Calculations on trigonal Al3CuPt (No. 156) with EAM (force field) (remark: doubtful: it relaxed to a cell whose proportions differ from the given one's by over 8%) yield an isotropic shear modulus μ (Hill approximation) of 12.62 GPa, a Young's modulus (Voigt–Reuss–Hill average) of 36.12 GPa, a c11 of 108.7 GPa, a c12 of 99.81 GPa, a c13 of 59.97 GPa and a c33 of 129.9 GPa.
Calculations on cubic RbCs3Br4 (No. 221) with PET-OMAD-S (machine-learned potential) yield an isotropic shear modulus μ (Hill approximation) of 5.87 GPa, a Young's modulus (Voigt–Reuss–Hill average) of 15.21 GPa, a highest zone-center phonon frequency of the computed cell of 80.95 1/cm, an energy of mixing ΔE_mix (reference states: RbBr and CsBr, both in space group Fm-3m) of 6.129 meV atom⁻¹, a Hill-averaged Poisson ratio of 0.296 and a polycrystalline P-wave velocity of 2.340 km s⁻¹.
Calculations on GaBP2 (P-4m2) with PET-MAD-S 1.6 (machine-learned potential) yield an isotropic shear modulus μ (Hill approximation) of 85.19 GPa, a Young's modulus (Voigt–Reuss–Hill average) of 205.7 GPa, a c11 of 233.0 GPa, a c12 of 36.90 GPa, a c13 of 71.46 GPa and a c33 of 231.8 GPa.
With DFT (PBEsol), we obtain for tetragonal SnSi3 (No. 115) (-2.4% uniaxial strain along [100]) an isotropic shear modulus μ (Hill approximation) of 44.05 GPa, a Young's modulus (Voigt–Reuss–Hill average) of 111.7 GPa, a strain energy of 5.460 meV atom⁻¹, an axial stress under uniaxial loading (tensile positive) of -3.067 GPa, a Hill-averaged Poisson ratio of 0.268 and a polycrystalline P-wave velocity of 6.140 km s⁻¹.
With PET-OMAD-S (machine-learned potential), we obtain for trigonal SiSn (No. 156) an isotropic shear modulus μ (Hill approximation) of 27.69 GPa, a Young's modulus (Voigt–Reuss–Hill average) of 71.54 GPa, a c11 of 99.75 GPa, a c12 of 39.75 GPa, a c13 of 32.52 GPa and a c33 of 106.5 GPa.
Calculations on rock-salt CsBr (Fm-3m) with DFT (PBEsol) yield an isotropic shear modulus μ (Hill approximation) of 5.67 GPa, a Young's modulus (Voigt–Reuss–Hill average) of 14.79 GPa, a c11 of 29.95 GPa, a c12 of 3.93 GPa and a c44 of 3.00 GPa. As measured, CsBr (CsCl structure, Pm-3m) has a shear modulus of 8.85 GPa (polycrystal, 298 K, Voigt-Reuss-Hill average of single-crystal constants, from single-crystal elastic constants). As measured, CsBr (Pm-3m) has a Young's modulus of 22.7 GPa (polycrystal, 260 K, Hill average computed from single-crystal elastic constants).
Calculations on half-Heusler LuNiSb (F-43m) with PET-OMAD-S (machine-learned potential) yield an isotropic shear modulus μ (Hill approximation) of 54.34 GPa, a Young's modulus (Voigt–Reuss–Hill average) of 139.4 GPa, a c11 of 205.3 GPa, a c12 of 57.96 GPa, a c44 of 44.24 GPa and a Hill-averaged Poisson ratio of 0.283.
With DFT (PBEsol), we obtain for trigonal ScInN2 (No. 156) an isotropic shear modulus μ (Hill approximation) of 47.15 GPa, a Young's modulus (Voigt–Reuss–Hill average) of 127.1 GPa, a c11 of 225.7 GPa, a c12 of 124.9 GPa and a c13 of 106.9 GPa.